{"formula": "zinc-blende SiGe", "case": "Cd_Si, an ordered alloy, charge -1, spin 1/2, about Cs symmetry, nucleus: Cd with 4 Ge at 2.51 to 2.63 Å, part of the defect, 2.63 Å from the atom with the most spin", "xc": "PBEsol on HSE06 geometries", "remark": "sensitive to the k-mesh; the isotropic part lacks core polarization", "¹¹¹Cd isotropic hyperfine coupling constant [MHz]": 23.1, "anisotropic ¹¹¹Cd hyperfine coupling constant b (A∥ = a + 2b) [MHz]": -41.8}